Simulation summary

Within r2SCAN, cubic NiAl2 in Fm-3m (using the PdAl2 cell parameters) is found to have a N(E) within ~0.2 eV of E_F of 0.461 states/eV per atom, an average electron speed at the Fermi level of 8.817 10⁵ m/s, a maximum local spin moment of 0.000 μ_B, a Poisson's ratio (Voigt–Reuss–Hill average) of 0.219, a v_L (polycrystal) of 5.817 km/s and a transverse acoustic velocity v_T in polycrystalline form of 3.489 km/s.
Within LDA, tetragonal vanadium diarsenide in I4/mmm is found to have a N(E) within ~0.2 eV of E_F of 0.619 states/eV per atom and an average electron speed at the Fermi level of 5.301 10⁵ m/s.
tetragonal V5MnNi4 in P4/mmm was studied in PBEsol+DMFT, where its calculated energy band gap equals 0.0 eV.
orthorhombic Fe2PtAu3Ir2 in Pmmm (ε_biax = -0.8% in the (010) plane) was studied in PBEsol, where its a equals 3.899 Å, its lattice parameter b equals 3.972 Å, its c-axis lattice parameter equals 7.614 Å, its density ρ equals 18.05 g/cm3, its average distance from each atom to its closest neighbor equals 2.712 Å and its minimum first-shell coordination distance d_min of Au equals 2.711 Å.
Within PBEsol, Ti2MoIr2CoAl2 in P-4m2 is found to have a density ρ of 10.37 g/cm3, an average distance from each atom to its closest neighbor of 2.603 Å, an a of 4.263 Å, a c-axis lattice parameter of 6.073 Å and a mean Mo-site bond distance (CN = 8) of 2.633 Å.
Within rSCAN, orthorhombic germanium diselenide in Pbcn is found to have a N(E) within ~0.4 eV of E_F of 0.131 states/eV per atom.
Within SevenNet-l3i5 (machine-learned potential), tetragonal HfMnRhFe in P4222 is found to have a bulk modulus K of 167 GPa.
Within PET-OMat-S (machine-learned potential), Cs2RbKCd4P4 in C2/m (+2% biaxial strain in the (010) plane, other dimensions held) is found to have a strain energy E_s of 4.612 meV/atom and a mean in-plane stress σ_∥ (positive = tensile) of 1.105 GPa.
Within OFR2, rhombohedral Fe3Si2 in R-3m (ε_biax = -1.5% in the (0001) plane) is found to have a net magnetization of 1.0 μ_B/atom.
double perovskite Ca2LaNbO6 (uniaxially strained by +1% along [001]) was studied in r2SCAN, where its electron effective mass m* equals 1.17 m_0.
Within HSE06+D3, monoclinic C14H4Se12 in P21 is found to have a mean Se-site bond distance (CN = 2) of 1.894 Å.
cubic krypton in Im-3m was studied in r²SCAN+D3(BJ), where its cell volume per atom equals 47 Å^3/atom.
Within PBEsol+DMFT, Y2TaNbSn2 in P-4m2 is found to have a calculated energy band gap of 0.0 eV.
tetragonal yttrium disilicide (ε_biax = +1% in the (110) plane) was studied in vdW-DF3-opt2, where its N(E) within ~0.2 eV of E_F equals 0.369 states/eV per atom, its strain energy E_s equals 2.132 meV/atom and its mean in-plane stress σ_∥ (positive = tensile) equals 1.821 GPa.
orthorhombic Mg2MnSe3 in Imm2 (P = 4 GPa) was studied in LDA, where its calculated energy band gap equals 0.6 eV.
Within WC, orthorhombic TaNb2N3 in Immm (P = 1.5 GPa) is found to have a N(E) within ~0.2 eV of E_F of 0.462 states/eV per atom.